Simulation summary

When Ti3P-type Ta3Ge is calculated with DFT (r2SCAN), the ΔEf is -0.33 eV atom⁻¹. We ran hybrid DFT (HSE06) on Al4SiCN4 (Cmc21) and found that its ΔEf is -1.24 eV atom⁻¹. When As2TeSe2 (R-3m, rhombohedral) is calculated with r2SCAN+D4, the ΔEf is -0.01 eV atom⁻¹. We ran r2SCAN+D4 on ScSi3Te6 (R3) and found that its ΔEf is -0.38 eV atom⁻¹.